{"compound": "ZnSnO3", "space_group": "C2/m", "system": "+2.25% shear strain between [100] and [010]", "method": "DFT-LDA", "electron effective mass [m_e]": 0.13}
{"compound": "ScAlN2", "space_group": "P3m1", "method": "GGA-PBEsol", "lattice constant a [Å]": 3.327, "lattice constant c [Å]": 5.118, "density [g/cm³]": 3.383, "mean distance to the nearest neighbour [Å]": 1.940, "shortest distance from N to its first shell of neighbours [Å]": 1.882, "longest distance from N to its first shell of neighbours [Å]": 2.147}